Calculated properties

PET-OMAD-S (machine-learned potential) gives CaMg2ZnBi2N6 [#1] a formation energy of -0.07 eV/atom.